Simulation summary

compound, symmetry, functional, remark, formation energy per atom [eV atom⁻¹]
Be₂Zn₃Se₅, R3m, LDA, doubtful: it includes the strain energy of another functional's geometry, -0.68
CoPt₂Al₄, P2/m, GAM, doubtful: it includes the strain energy of another functional's geometry, -0.47